Computed values

compound  space group  system  theory  remark  result
gaseous Ir(allyl)(CO)3  -  name: (allyl)tricarbonyliridium  ωB97M-V without VV10//ωB97X-D3(BJ)  -  dipole moment 1.83 D
OH-terminated amorphous SiO2 (4.1 OH nm⁻²)  -  reaction [CHO2]* + Ru(EtCp)2 → EtCp* + [CHO2]Ru(EtCp) (Ru(EtCp)2 = bis(ethylcyclopentadienyl)ruthenium) at a full inhibitor layer of HCOOH (bound by HCOOH + OH* → CHO2* + H2O; 4.1 per nm²), lateral cell area 1.45 nm², under 10 Pa of gas  transition-state theory on HSE06-D3(BJ)//r²SCAN+rVV10  not checked against measurements; one patch of a glass that a learned potential made; the slab has a lower form; with estimated vibrations  Arrhenius activation energy of the gaseous product's desorption step, 250 °C 0.81 eV; log10 k_des (k_des in s⁻¹) for the gaseous product at 250 °C 11.1
N–Ca pair (neutral atoms, isolated)  -  lowest-energy state found, with respect to the isolated atoms  scalar-relativistic ωB97M-V  not checked against measurements  interaction energy at a separation of 0.35 Å 922.3 eV; interaction energy at a separation of 0.4 Å 669.1 eV; interaction energy at a separation of 0.45 Å 502.2 eV; interaction energy at a separation of 0.6 Å 220.4 eV; interaction energy at a separation of 0.7 Å 123.6 eV; interaction energy at a separation of 0.8 Å 69.58 eV
gas-phase dissociative ionization e⁻ + Rh(MeCp)(C2H4)2 → Rh(C2H4)2⁺ + MeCp + 2 e⁻  -  -  r²SCAN-D4//ωB97X-D3(BJ)  not checked against measurements; a ground state's spin is unsure  thermochemical reaction threshold ΔE(0 K) 10.20 eV
gas-phase ion-pair formation e⁻ + Ti(MeCp)Br3 → TiBr3⁻ + MeCp⁺ + e⁻  -  -  r²SCAN-D4//ωB97X-D3(BJ)  not checked against measurements; a ground state's spin is unsure  thermochemical reaction threshold ΔE(0 K) 9.04 eV
Σ15 (5-12)[11-2] symmetric tilt grain boundary in L12 Al3Sc  -  -  RPBE  not checked against measurements  grain-boundary energy, γGB 0.885 J/m²
hexafluoroacetylacetone (enol) adsorbed on bare W(110)  -  not dissociated, surface concentration 0.88E14 cm-2  rev-vdW-DF2  -  shortest adsorbate–surface O–W distance 2.01 Å
4H-SiC  P6_3mc, #186  Mg_Si, at the k site of Si, total magnetic moment 1 μ_B for q = -1 and 0 μ_B for q = -2  r²SCAN + one-dimensional multiphonon theory with HSE06 coupling  from an extrapolated curve; other routes probably dominate; such values missed their lab check badly, and real capture can be far faster  direct MPE hole capture cross section at 300 K (initial charge -2) 5e-16 cm²
amorphous SiBCN network in which 8% of the atoms are hydrogen (simulation cell Si28B24N54C8H10)  -  one H2 molecule, bottleneck site of one cell, centred 1.78 Å from the nearest atom of the original gas-free glass, encircled by 4 Si, 5 B and 9 N ring atoms, nearest contact hydrogen to hydrogen at 1.84 Å  transition-state theory on r²SCAN+rVV10  not checked against measurements; the glass is a bond-switching model; for the intact gas, which may also react with the glass; uncertain by an order of magnitude or more; a real film may be far more permeable  decimal logarithm of the permeability P (mol m⁻¹ s⁻¹ Pa⁻¹) of that simulation cell in the dilute-gas limit at 25 °C -15.5; decimal logarithm of the permeability P (mol m⁻¹ s⁻¹ Pa⁻¹) of that simulation cell in the dilute-gas limit at 200 °C -14.4; decimal logarithm of the permeability P (mol m⁻¹ s⁻¹ Pa⁻¹) of that simulation cell in the dilute-gas limit at 400 °C -13.9
CoSi2 (cobalt silicide)  Fm-3m, #225  γ-line for a rigid shift of 1/2[1-10] on the (111) plane, glide-plane interlayer distance 1.49 Å, biaxially compressed by 2% parallel to the slip plane  PBEsol on r²SCAN geometries  not checked against measurements  unstable stacking energy, atoms relaxed only perpendicular to the fault plane 2200 mJ/m²
gaseous OsI⁻  -  quintet, anion of: osmium monoiodide  B2GP-PLYP-D3(BJ)//ωB97X-D3(BJ)  the triplet is spin-contaminated, so the true gap may differ much  relative electronic energy of the triplet (quintet = 0) 0.65 eV
gaseous ZrF4(OMe2)  -  name: (dimethyl ether)tetrafluorozirconium  binary-encounter-Bethe (BEB) theory on Hartree-Fock orbitals with an ωB97M-V threshold  not checked against measurements; Hartree-Fock's electronic state may differ from DFT's  electron-impact TICS at 12 eV 0.0224 Å²; electron-impact TICS at 15 eV 0.231 Å²; electron-impact TICS at 20 eV 1.83 Å²; electron-impact TICS at 30 eV 6.09 Å²; electron-impact TICS at 50 eV 10.6 Å²; electron-impact TICS at 70 eV 12.5 Å²